Simulation summary

compound  symmetry  method  result
Mg2GaVO6  R3  r²SCAN  elastic constant (C15) 16.6 GPa
CuAu6In2  P42/mnm  r²SCAN  permittivity at 633 nm (ε1) -18; permittivity at 633 nm (ε2) 13
Mg3GeTe4  I-42m  r2SCAN+rVV10  mean Bader basin volume (Mg) 7.7 Å³; mean Bader basin volume (Ge) 26.0 Å³; mean Bader basin volume (Te) 56.5 Å³
C12H12Br2MnN4O2  C2/c  r2SCAN + SOC  orbital moments (spins along [−0.76 −0.03 1], Mn) 0.005 μB; orbital moments (spins along [−0.05 1 0], Mn) 0.001 μB
LaCoNi  P-6m2  r²SCAN  sunlight absorbed by an opaque piece 40 %; daylight through a 10 nm film 17 %; width of hyperbolic range 0.00 eV; mean interband ε2 from 800 to 2500 nm 46
Sc2Hf2Zr  Cmcm  r²SCAN  formation energy 0.07 eV/atom
Na(H3PO4)(HSO4)  P21  r2SCAN+rVV10  mean Bader basin volume (Na) 8.2 Å³; mean Bader basin volume (H) 1.3 Å³; mean Bader basin volume (P) 2.8 Å³; mean Bader basin volume (S) 3.6 Å³; mean Bader basin volume (O) 16.6 Å³
Sr6Mn3FeO14  Amm2  r2SCAN+U  magnetisation 0.28 T; spin polarisation at Fermi level 100 %